When CsCl-type ZrRu (on the r2SCAN structure) is calculated with RPA, the cohesive energy is 6.95 eV per atom.
When B2 RhGa (space group Pm-3m) is calculated with r²SCAN, the cohesive energy is 4.85 eV per atom.
When monoclinic B4C (space group Cm) is calculated with r²SCAN, the cohesive energy is 6.58 eV per atom. In experiments on B4C (rhombohedral, R-3m), the cohesive energy is 6.36 eV per atom (atomization energy from thermochemical data at 298 K).
When marcasite-type OsSb2 is calculated with r²SCAN, the cohesive energy is 4.46 eV per atom.
When Nb3Se5Cl7 (space group P21/m) is calculated with r²SCAN, the cohesive energy is 3.93 eV per atom.
When B20 MnSi (space group P213) is calculated with r²SCAN, the cohesive energy is 4.28 eV per atom.
When orthorhombic BeSiN2 is calculated with r²SCAN, the cohesive energy is 5.90 eV per atom.
When GdAs (space group Fm-3m) is calculated with r2SCAN+rVV10, the cohesive energy is 5.44 eV per atom.
When rutile SnO2 (space group P42/mnm) (on the r2SCAN structure) is calculated with diffusion Monte Carlo, the cohesive energy is 5.01 eV per atom. Experimentally, it has a cohesive energy of 1381.1 kJ/mol (standard enthalpy of atomisation at 298 K).
We ran r²SCAN on hexagonal Lu (space group P63/mmc) and found that its cohesive energy is 4.33 eV per atom. As measured, Lu (P63/mmc) has a cohesive energy of 4.432 eV per atom (atomisation enthalpy).
When monoclinic NiP2 (space group C2/c) is calculated with r²SCAN, the cohesive energy is 4.22 eV per atom.
When marcasite-type RuSb2 is calculated with r2SCAN+rVV10, the cohesive energy is 4.39 eV per atom.
When rock-salt RbF (space group Fm-3m) is calculated with r²SCAN, the cohesive energy is 3.68 eV per atom. Measurements on RbF (Fm-3m) find a cohesive energy of 169.8 kcal/mol.
We ran r2SCAN+rVV10 on MgCu2-type LaAl2 and found that its cohesive energy is 4.45 eV per atom.
When monoclinic CsCdInTe3 (space group C2/c) is calculated with r2SCAN+rVV10, the cohesive energy is 2.83 eV per atom.
When tugarinovite (MoO2) is calculated with r²SCAN, the cohesive energy is 5.88 eV per atom. Measurements on it find a cohesive energy of 6.03 eV per atom (atomization enthalpy at 298 K, from measured heats, thermochemical cycle).
We ran r²SCAN on Heusler Ru2MnGa (space group Fm-3m) and found that its cohesive energy is 5.00 eV per atom.
When hexagonal LuMnO3 (space group P63cm) is calculated with r²SCAN, the cohesive energy is 6.24 eV per atom.
We ran r2SCAN+rVV10 on η-TiNi3 and found that its cohesive energy is 5.38 eV per atom.
When monoclinic Bi2O3 is calculated with r²SCAN, the cohesive energy is 3.87 eV per atom. In experiments on it, the cohesive energy is 3.573 eV per atom (monoclinic, 0 K).
We ran AFQMC on rock-salt ScN (on the r2SCAN structure) and found that its cohesive energy is 6.41 eV per atom. When it is measured, the cohesive energy is 6.7 eV per atom (rock-salt).
We ran r²SCAN on CsCl-type PdAl and found that its cohesive energy is 4.74 eV per atom.
When gamma-AgI is calculated with r²SCAN, the cohesive energy is 2.37 eV per atom. In experiments on AgI (phase not stated), the cohesive energy is 453.23 kJ/mol (298 K).
We ran r2SCAN+rVV10 on CsCl-type ScPt and found that its cohesive energy is 6.45 eV per atom.